GaCrO3 (R-3), temperature: 600 | Boltzmann equation in r²SCAN+U (remark: without scattering by spins) | κ_l,avg at T = 600 K from r²SCAN+U: 7.71 W/(m·K) | κ_lat along the lowest-conductivity axis (T = 600 K, BTE, r²SCAN+U): 7.58 W/(m·K) | lattice thermal conductivity anisotropy κ_max/κ_min at 600 K (r2SCAN+U, BTE): 1.05